Computed values

r2SCAN on HSE06 geometries run on beta-silicon nitride (P63/m), pair made of a substitutional B impurity at the Si site and a substitutional B impurity at the Si site, charge -1, spin 1/2, about Cs symmetry, nucleus: N with 1 B at 1.60 Å and 2 Si at 1.73 Å, 2.7 Å from the atom with the most spin, mean of 2 alike (remark: in a test radical the isotropic part was over 25% off the all-electron value) finished: isotropic ¹⁴N hfcc = 3.10 MHz, dipolar hyperfine coupling T of ¹⁴N (A∥ = A_iso + 2T) = 1.11 MHz